HfSSe (C2/m) (+3.6% shear strain between [010] and [100]) was studied in r²SCAN+rVV10 (remark: without LO-TO splitting), where its highest-frequency Γ mode without LO–TO splitting equals 315 cm^-1.